| formula | case | method | remark | net Mo growth per cycle (400 °C) [atoms/nm²] |
|---|---|---|---|---|
| thermal Mo ALD on Mo(111) with [MoO2(acac)2] as precursor and NH3 as co-reactant | doses: 10 Pa for 2 s then 100 Pa for 10 s, with 5 s purges, acac: acetylacetonate | a mean-field microkinetic model on r2SCAN+rVV10//rev-vdW-DF2 (worse than guessing on published processes) | this model missed its lab check; the precursor already loosens a ligand as it lands; the model has no sink for the precursor's carbon, so any that stays limits growth; saturation is unsure, as dense layers rebuild the surface; no growth of Mo, with solid MoC favoured; that may be false, as this functional puts deposition too far uphill | 0.00 |